Within PBEsol+DMFT, Sr2V3O8 (C2/m) is found to have a largest persistent d-electron local moment in the paramagnet of 1.004 Bohr magnetons and a largest instantaneous d-electron local moment of 1.563 Bohr magnetons.
Cr2TaWN4 (P3) was studied in PBEsol+DMFT, where its largest persistent d-electron local moment in the paramagnet equals 0.932 Bohr magnetons, its largest instantaneous d-electron local moment equals 2.106 Bohr magnetons and its quasiparticle mass renormalization equals 1.851.
Zr$_{2}$CoAs$_{2}$ (P6$_{3}$/mmc, #194) was studied in PBEsol+DMFT, where its largest persistent d-electron local moment in the paramagnet equals 0.517 Bohr magnetons, its largest instantaneous d-electron local moment equals 1.407 Bohr magnetons and its quasiparticle mass renormalization equals 1.909.
Within PBEsol+DMFT, 2H-niobium(IV) sulfide is found to have a largest persistent d-electron local moment in the paramagnet of 0.248 Bohr magnetons, a largest instantaneous d-electron local moment of 1.690 Bohr magnetons and a quasiparticle mass renormalization of 1.175.
Within PBEsol+DMFT, LuNbSe$_{4}$ (C2/c, #15) is found to have a largest persistent d-electron local moment in the paramagnet of 0.082 Bohr magnetons and a largest instantaneous d-electron local moment of 1.663 Bohr magnetons.
Pt$_{7}$Ni$_{4}$ (P-1, #2) ((010)-plane biaxial strain: -2%) was studied in PBEsol+DMFT, where its largest persistent d-electron local moment in the paramagnet equals 0.360 Bohr magnetons, its largest instantaneous d-electron local moment equals 1.055 Bohr magnetons and its quasiparticle mass renormalization equals 1.572.
titanium trialuminide (Fm-3m, #225) was studied in PBEsol+DMFT, where its largest persistent d-electron local moment in the paramagnet equals 0.507 Bohr magnetons, its largest instantaneous d-electron local moment equals 1.754 Bohr magnetons and its quasiparticle mass renormalization equals 1.301.
Within PBEsol+DMFT, Ni$_{7}$Sn (Fm-3m, #225) (pressurized to 4.5 GPa) is found to have a largest persistent d-electron local moment in the paramagnet of 0.284 Bohr magnetons, a largest instantaneous d-electron local moment of 1.049 Bohr magnetons and a quasiparticle mass renormalization of 1.994.
Within PBEsol+DMFT, Hf$_{6}$RuTeSe (P-6, #174) is found to have a largest persistent d-electron local moment in the paramagnet of 0.000 Bohr magnetons, a largest instantaneous d-electron local moment of 1.497 Bohr magnetons and a quasiparticle mass renormalization of 1.011.
Rh8Co (I4/mmm) (at 2 GPa) was studied in PBEsol+DMFT, where its largest persistent d-electron local moment in the paramagnet equals 0.689 Bohr magnetons, its largest instantaneous d-electron local moment equals 1.679 Bohr magnetons and its quasiparticle mass renormalization equals 1.366.
Within PBEsol+DMFT, MgCu2-type ScNi$_{2}$ (uniaxial strain ∥ [001]: -1%) is found to have a largest persistent d-electron local moment in the paramagnet of 0.055 Bohr magnetons, a largest instantaneous d-electron local moment of 1.017 Bohr magnetons and a quasiparticle mass renormalization of 1.240.
Co$_{5}$Cu$_{3}$ (R-3m, #166) ((0001)-plane biaxial strain: +0.75%) was studied in PBEsol+DMFT, where its largest persistent d-electron local moment in the paramagnet equals 1.077 Bohr magnetons, its largest instantaneous d-electron local moment equals 1.662 Bohr magnetons and its quasiparticle mass renormalization equals 2.654.
Cr$_{3}$NbHf$_{2}$N$_{6}$ (P3m1, #156) (pressurized to 7.5 GPa) was studied in PBEsol+DMFT, where its largest persistent d-electron local moment in the paramagnet equals 2.367 Bohr magnetons and its largest instantaneous d-electron local moment equals 2.725 Bohr magnetons.
ordered Ta$_{0.5}$Nb$_{0.5}$W$_{3}$ (P4/mmm, #123) ((001)-plane biaxial strain: +3%) was studied in PBEsol+DMFT, where its largest persistent d-electron local moment in the paramagnet equals 0.000 Bohr magnetons, its largest instantaneous d-electron local moment equals 1.696 Bohr magnetons and its quasiparticle mass renormalization equals 1.008.
ZrNbFe$_{2}$P$_{2}$ (Pmn2$_{1}$, #31) (sheared by +1.5% between the [001] and [010] axes) was studied in PBEsol+DMFT, where its largest persistent d-electron local moment in the paramagnet equals 0.252 Bohr magnetons, its largest instantaneous d-electron local moment equals 1.713 Bohr magnetons and its quasiparticle mass renormalization equals 1.299.
Within PBEsol+DMFT, MoNiAg$_{2}$Al$_{6}$ (Amm2, #38) (uniaxial strain ∥ [100]: -3%) is found to have a largest persistent d-electron local moment in the paramagnet of 0.085 Bohr magnetons, a largest instantaneous d-electron local moment of 1.643 Bohr magnetons and a quasiparticle mass renormalization of 1.069.
Within PBEsol+DMFT, Fe$_{2}$TlSe$_{3}$ (Cmcm, #63) (fixed Fe$_{2}$TlS$_{3}$ cell) is found to have a largest persistent d-electron local moment in the paramagnet of 0.734 Bohr magnetons, a largest instantaneous d-electron local moment of 1.983 Bohr magnetons and a quasiparticle mass renormalization of 1.857.
Within PBEsol+DMFT, ZrMnGe (P-62m) is found to have a largest persistent d-electron local moment in the paramagnet of 2.088 Bohr magnetons and a largest instantaneous d-electron local moment of 2.758 Bohr magnetons.
Zr$_{2}$Mo$_{2}$CrC$_{5}$ (R3m, #160) (uniaxial strain ∥ [0001]: +1%) was studied in PBEsol+DMFT, where its largest persistent d-electron local moment in the paramagnet equals 1.590 Bohr magnetons and its largest instantaneous d-electron local moment equals 2.385 Bohr magnetons.
MgCoIr2B (P4/mmm) was studied in PBEsol+DMFT, where its largest persistent d-electron local moment in the paramagnet equals 0.842 Bohr magnetons, its largest instantaneous d-electron local moment equals 1.566 Bohr magnetons and its quasiparticle mass renormalization equals 1.933.
Within PBEsol+DMFT, NiCo$_{3}$B$_{2}$ (Fmm2, #42) is found to have a largest persistent d-electron local moment in the paramagnet of 0.465 Bohr magnetons, a largest instantaneous d-electron local moment of 1.491 Bohr magnetons and a quasiparticle mass renormalization of 1.735.
RbCrVCl6 (P-31m) was studied in PBEsol+DMFT, where its largest persistent d-electron local moment in the paramagnet equals 3.025 Bohr magnetons and its largest instantaneous d-electron local moment equals 3.142 Bohr magnetons.
Within PBEsol+DMFT, MnCu$_{4}$S$_{5}$ (I-4, #82) ((001) in-plane biaxial strain of +2%, no out-of-plane cell relaxation) is found to have a largest persistent d-electron local moment in the paramagnet of 1.626 Bohr magnetons, a largest instantaneous d-electron local moment of 2.510 Bohr magnetons and a quasiparticle mass renormalization of 2.961.
Within PBEsol+DMFT, TiMnFePt (F-43m, #216) is found to have a largest persistent d-electron local moment in the paramagnet of 3.595 Bohr magnetons and a largest instantaneous d-electron local moment of 3.741 Bohr magnetons.
HfMn$_{2}$Zn$_{3}$ (P4/mmm, #123) was studied in PBEsol+DMFT, where its largest persistent d-electron local moment in the paramagnet equals 3.073 Bohr magnetons and its largest instantaneous d-electron local moment equals 3.299 Bohr magnetons.
Within PBEsol+DMFT, B2 CoGa (Pm-3m, #221) ([001] axis strained by +3.6%, remaining dimensions unchanged) is found to have a largest persistent d-electron local moment in the paramagnet of 0.231 Bohr magnetons, a largest instantaneous d-electron local moment of 1.388 Bohr magnetons and a quasiparticle mass renormalization of 1.569.
MnAlB (C2/m, #12) was studied in PBEsol+DMFT, where its largest persistent d-electron local moment in the paramagnet equals 0.191 Bohr magnetons, its largest instantaneous d-electron local moment equals 1.868 Bohr magnetons and its quasiparticle mass renormalization equals 1.341.
Within PBEsol+DMFT, dicobalt arsenide (I4/mmm, #139) is found to have a largest persistent d-electron local moment in the paramagnet of 0.158 Bohr magnetons, a largest instantaneous d-electron local moment of 1.402 Bohr magnetons and a quasiparticle mass renormalization of 1.524.
CrCo (Pm-3m, #221) was studied in PBEsol+DMFT, where its largest persistent d-electron local moment in the paramagnet equals 1.834 Bohr magnetons, its largest instantaneous d-electron local moment equals 2.684 Bohr magnetons and its quasiparticle mass renormalization equals 3.401.
Pt$_{4}$Ni$_{2}$Pd$_{3}$ (Immm, #71) was studied in PBEsol+DMFT, where its largest persistent d-electron local moment in the paramagnet equals 0.572 Bohr magnetons, its largest instantaneous d-electron local moment equals 1.059 Bohr magnetons and its quasiparticle mass renormalization equals 1.594.
Within PBEsol+DMFT, CaFe$_{2}$C$_{2}$ (I4/mmm, #139) is found to have a largest persistent d-electron local moment in the paramagnet of 0.177 Bohr magnetons, a largest instantaneous d-electron local moment of 1.686 Bohr magnetons and a quasiparticle mass renormalization of 1.278.
TiCo$_{8}$ (I4/mmm, #139) ([001] axis strained by -2.4%, remaining dimensions unchanged) was studied in PBEsol+DMFT, where its largest persistent d-electron local moment in the paramagnet equals 0.511 Bohr magnetons, its largest instantaneous d-electron local moment equals 1.610 Bohr magnetons and its quasiparticle mass renormalization equals 1.810.